Simulation summary

Task: estimate the SCAN result for marcasite-type RuSb2 (space group Pnnm) (-2.4% biaxial strain in the (001) plane).
Answer: energy relative to the unstrained structure 27.20 meV/atom and direction-averaged in-plane stress σip (positive for tension) -8.867 GPa